compound	symmetry	system	functional	remark	result
YSc₅GaN₇ (yttrium scandium gallium nitride)	Cm	+2.4% biaxial strain in the (001) plane	PET-OMAD-S+D3(BJ) (machine-learned potential)	-	energy difference ΔE with respect to the unstrained lattice 16.09 meV atom⁻¹; direction-averaged in-plane stress σip (positive for tension) 9.232 GPa
Li3PS4	I-42m	+1.5% biaxial strain in the (110) plane, other dimensions held	DFT (PBE)	-	energy difference ΔE with respect to the unstrained lattice 1.858 meV atom⁻¹; direction-averaged in-plane stress σip (positive for tension) 1.031 GPa
2H-CuGaO₂	P6₃/mmc	+1.6% biaxial strain in the (0001) plane, other dimensions held	MACE-MPA-0+D3(BJ) (machine-learned potential)	-	energy difference ΔE with respect to the unstrained lattice 4.845 meV atom⁻¹; direction-averaged in-plane stress σip (positive for tension) 4.150 GPa
YGa2AlN4	Pm	-2.4% biaxial strain in the (001) plane, other dimensions held	PET-OMat-S (machine-learned potential)	-	energy difference ΔE with respect to the unstrained lattice 16.39 meV atom⁻¹; direction-averaged in-plane stress σip (positive for tension) -8.805 GPa
TaNbC (tantalum niobium carbide)	P3m1	+4.5% biaxial strain in the (10-10) plane	DFT (PBEsol)	-	energy difference ΔE with respect to the unstrained lattice 70.67 meV atom⁻¹; direction-averaged in-plane stress σip (positive for tension) 17.54 GPa
Hf₃ZrC₂N₂	I4/mmm	-1.5% biaxial strain in the (001) plane	SevenNet-0 (machine-learned potential)	-	energy difference ΔE with respect to the unstrained lattice 9.793 meV atom⁻¹; direction-averaged in-plane stress σip (positive for tension) -8.837 GPa
RhCoAs (rhodium cobalt arsenide)	Pnma	+1.2% uniaxial strain along [010]	MACE-MPA-0 (machine-learned potential)	-	energy difference ΔE with respect to the unstrained lattice 1.060 meV atom⁻¹; tension-positive uniaxial stress 2.169 GPa
NiO (nickel oxide)	R-3m	+1.2% biaxial strain in the (11-20) plane	rigid-ion Morse (force field)	-	energy difference ΔE with respect to the unstrained lattice 3.116 meV atom⁻¹; direction-averaged in-plane stress σip (positive for tension) 4.448 GPa
Al₂AsSb	Pmn2₁	-4.5% uniaxial strain along [010], other dimensions held	MACE-MPA-0 (machine-learned potential)	-	energy difference ΔE with respect to the unstrained lattice 19.70 meV atom⁻¹; tension-positive uniaxial stress -5.529 GPa
Ge2Si	P3m1	+1.5% biaxial strain in the (0001) plane	DFT (PBEsol)	-	energy difference ΔE with respect to the unstrained lattice 5.487 meV atom⁻¹; direction-averaged in-plane stress σip (positive for tension) 2.621 GPa
MoSSe	-	atomically thin sheet, +2% uniaxial strain in its plane, at right angles to a shortest lattice vector, other dimensions held	Stillinger-Weber (force field)	-	energy difference ΔE with respect to the unstrained lattice 3.711 meV atom⁻¹; 2D uniaxial stress σ (positive in tension) 1.956 N/m
WMoS₂Te₂	P-6m2	+1.6% biaxial strain in the (0001) plane	DFT (LDA)	-	energy difference ΔE with respect to the unstrained lattice 7.114 meV atom⁻¹; direction-averaged in-plane stress σip (positive for tension) 3.346 GPa
Li2SrNb2O7	I4/mmm	+1% uniaxial strain along [001]	SevenNet-l3i5 (machine-learned potential)	-	energy difference ΔE with respect to the unstrained lattice 0.285 meV atom⁻¹; tension-positive uniaxial stress 0.744 GPa
B₂NP	R3m	-2.4% biaxial strain in the (0001) plane, other dimensions held	PET-OMAD-S (machine-learned potential)	-	energy difference ΔE with respect to the unstrained lattice 16.32 meV atom⁻¹; direction-averaged in-plane stress σip (positive for tension) -13.07 GPa
TiSnSe4	-	sheet, +0.8% biaxial strain in its plane	SevenNet-l3i5 (machine-learned potential)	-	energy difference ΔE with respect to the unstrained lattice 0.969 meV atom⁻¹; mean normal membrane stress (tension positive) 0.464 N/m
Co₅Cu intermetallic	P-3m1	-1.6% biaxial strain in the (0001) plane	MEAM (force field)	-	energy difference ΔE with respect to the unstrained lattice 6.645 meV atom⁻¹; direction-averaged in-plane stress σip (positive for tension) -6.128 GPa
ZrMoMn₂Ru₄ intermetallic	R-3m	+1.5% biaxial strain in the (0001) plane, other dimensions held	PET-OMat-S (machine-learned potential)	-	energy difference ΔE with respect to the unstrained lattice 9.948 meV atom⁻¹; direction-averaged in-plane stress σip (positive for tension) 6.837 GPa
InGaN₂ (indium gallium nitride)	Pmn2₁	-2% uniaxial strain along [010]	MACE-MPA-0 (machine-learned potential)	-	energy difference ΔE with respect to the unstrained lattice 3.137 meV atom⁻¹; tension-positive uniaxial stress -3.583 GPa
Sr₂HfFeO₆ (strontium hafnium iron oxide)	Fm-3m	+0.8% biaxial strain in the (001) plane	SevenNet-0 (machine-learned potential)	-	energy difference ΔE with respect to the unstrained lattice -0.454 meV atom⁻¹; direction-averaged in-plane stress σip (positive for tension) 0.057 GPa
WO₃ (tungsten oxide)	P-42₁m	+1.5% uniaxial strain along [110], other dimensions held	DFT (PBEsol)	-	energy difference ΔE with respect to the unstrained lattice 2.481 meV atom⁻¹; tension-positive uniaxial stress 3.646 GPa
Zn₄S₃O	P3m1	+2% biaxial strain in the (0001) plane	DFT (PBE)	doubtful: it includes the strain energy of another functional's geometry	energy difference ΔE with respect to the unstrained lattice -4.410 meV atom⁻¹
CdHgZn₂Te₄ (cadmium mercury zinc telluride)	I-4	+2.25% uniaxial strain along [110], other dimensions held	DFT (PBEsol)	-	energy difference ΔE with respect to the unstrained lattice 3.345 meV atom⁻¹; tension-positive uniaxial stress 1.624 GPa
Cd2MnS3	Imm2	+2.25% uniaxial strain along [010], other dimensions held	CHGNet 0.3.0+D3(BJ) (machine-learned potential)	-	energy difference ΔE with respect to the unstrained lattice 2.070 meV atom⁻¹; tension-positive uniaxial stress 1.349 GPa
pyrite-type RuS₂	Pa-3	-1.5% biaxial strain in the (001) plane	DFT (PBEsol)	-	energy difference ΔE with respect to the unstrained lattice 10.64 meV atom⁻¹; direction-averaged in-plane stress σip (positive for tension) -8.033 GPa
WMo2S6	Cm	-0.75% uniaxial strain along [010]	PBE+D3(BJ)	-	energy difference ΔE with respect to the unstrained lattice 0.741 meV atom⁻¹; tension-positive uniaxial stress -1.726 GPa
Hg₄ZnSe₅ (mercury zinc selenide)	R3m	+1% biaxial strain in the (0001) plane	DFT (PBEsol)	-	energy difference ΔE with respect to the unstrained lattice 1.384 meV atom⁻¹; direction-averaged in-plane stress σip (positive for tension) 0.837 GPa
HfTiO₄ (hafnium titanium oxide)	Pc	+1.2% uniaxial strain along [010]	MACE-MPA-0 (machine-learned potential)	-	energy difference ΔE with respect to the unstrained lattice 1.004 meV atom⁻¹; tension-positive uniaxial stress 2.410 GPa
cubic perovskite SrHfO₃	-	+1.6% uniaxial strain along [110], other dimensions held	SevenNet-0 (machine-learned potential)	-	energy difference ΔE with respect to the unstrained lattice 3.226 meV atom⁻¹; tension-positive uniaxial stress 4.499 GPa
WS₂ (tungsten sulfide)	P6₃/mmc	-1.2% uniaxial strain along [11-20]	MACE-MPA-0+D3(BJ) (machine-learned potential)	-	energy difference ΔE with respect to the unstrained lattice 2.087 meV atom⁻¹; tension-positive uniaxial stress -3.143 GPa
MnFe₂Co intermetallic	P2/m	+2% biaxial strain in the (001) plane	PET-OMat-S (machine-learned potential)	-	energy difference ΔE with respect to the unstrained lattice 7.527 meV atom⁻¹; direction-averaged in-plane stress σip (positive for tension) 5.003 GPa
BiSb₃Se₃Te₃	R3m	-1.6% uniaxial strain along [100]	PBE+D3	-	energy difference ΔE with respect to the unstrained lattice 1.451 meV atom⁻¹; tension-positive uniaxial stress -0.896 GPa
W₂MoO₉ (tungsten molybdenum oxide)	Cmmm	+3% biaxial strain in the (010) plane	DFT (PBEsol)	doubtful	energy difference ΔE with respect to the unstrained lattice 37.26 meV atom⁻¹